{"formula": "bare RuAl(110) surface", "case": "surface Ru atom (bonded to 6 Al and 4 Ru, and to O of the adsorbate; level with the adsorbate-free surface's top heavy atom) beside intact adsorbed CF3COOH, coverage 1.00 × 10¹⁴ cm⁻²", "xc": "r2SCAN+rVV10", "length of the shortest ruthenium–aluminum bond [Å]": 2.52, "maximum Ru–Al bond length [Å]": 2.67, "d_min(Ru–Ru) [Å]": 2.90, "maximum Ru–Ru bond length [Å]": 2.99, "surface–adsorbate Ru–O bond length [Å]": 2.25}